formula, space group, system, method, result
Mg2Cd2ZnCuO6, Cm, -, MACE-MPA-0 (machine-learned potential), E_form -1.62 eV/atom
hcp Sr (10-10), -, slab thickness = 14.5 Å, DFT-r2SCAN, electronic density of states near the Fermi level (within about 0.2 eV) 1.375 states/eV per atom
TaVMoWO11, R3m, -, PBE+D3(BJ), V/N 14.9 Å^3/atom
RbKBa6, P-6m2, "neutral Rb on the Ba site (site 1 of 2), relative to the pure elements, supercell of 24 atoms", SevenNet-l3i5 (machine-learned potential), energy of formation 0.14 eV
B2NP, P3m1, "(11-20) surface, 8.7 Å film", HSE06@PBE, electron affinity χ 3.37 eV
wolframite InNbO4 (001), -, slab thickness = 5.1 Å, MACE-MPA-0 (machine-learned potential), surface energy 0.96 J m⁻²
KRbHfCl6, F-43m, -, DFT-HSE06, calculated E_gap 5.45 eV
Na2MnCl4 (010), Pbam, slab thickness = 12.0 Å, DFT-PBE, largest on-site spin moment 4.462 μ_B